When Zr substituting for La (site 1 of 2) in LaZnSn (P63/mmc) (1 in 12) is calculated with r²SCAN, the lattice parameter a is 4.558 Å, the cell length c is 17.16 Å, the avg. dopant–NN distance (12 neighbors) is 3.423 Å and the atomic volume change ΔΩ/Ω_0 is -2.162 %.

We ran r²SCAN on a (110)-oriented film of IrCoCuAl (about 8 Å thick, with Ru for the outermost Al) (remark: doubtful: the cell isn't fully relaxed) and found that its total magnetic moment per atom is 0.72 μB per atom.

When a (101)-oriented film of PtTe (about 14 Å thick, with Se for the outermost Te) is calculated with SOGGA (remark: doubtful: the gap is so narrow that the bands may be crossed or inverted), the computed band gap is 0.05 eV.

We ran MS-B86bl on BiSb11Te12 (Pm) (close pair) (remark: doubtful: the k-points may have missed a band edge, or a crossing of bands) and found that its computed ε(lowest unoccupied) − ε(highest occupied) is 0.127 eV.